Computed values

HISS gives an O vacancy with added H near the interface of amorphous HfO2 on amorphous SiO2 (2.0 Å into the amorphous HfO2 from interface 1) (remark: one site in one model; shallow levels aren't counted; the passivant doesn't stay bonded at the defect; a nearby site is lower; a lower state of another sort isn't counted; includes a wider rearrangement of the stack) a stable charge state q at EF = EV (amorphous HfO2) of 3 e and a stable charge state at the CBM of amorphous HfO2 of -3 e.